Simulation summary

| formula | system | theory | remark | band position (harmonic approximation) [cm-1] |
|---|---|---|---|---|
| α-cristobalite SiO2(101) with 4.9 single silanols per nm² | band of the O-H stretch of hydrogen-bonded OH bonded to Si (the lower in wavenumber of 2 such; one mode per cell) at the reacting site after the step O-H* + SiMe3(NEt2) → O-SiMe2(NEt2)* + CH4, 1.6 nm² cell | PBEsol | such values missed their lab check in r2SCAN+rVV10; the product may have lower forms | 2012 |